Compound, Case, Method, Remark, Shift of the onset of the O K-edge absorption (relative to the same atom without the defect) [eV], Shift of the centroid of the O K-edge absorption (relative to the same atom without the defect) [eV]
InGaZnO4 in the amorphous phase, "O atom (neighbours Zn at 2.09 Å (which has 3 O), In at 2.10 Å (6 O), In at 2.25 Å (5 O), In at 2.33 Å (6 O); 2.57 Å from the defect) at an O vacancy (charge 0; the missing O was bonded to 1 In, 1 Ga and 2 Zn; nearest metals Zn at 1.5 Å, Ga at 2.0 Å, Zn at 2.3 Å, In at 2.9 Å and Ga at 3.3 Å)", LAK with a full core hole on r2SCAN geometries, such values missed their lab check; a learned potential made the glass, 0.07, -0.32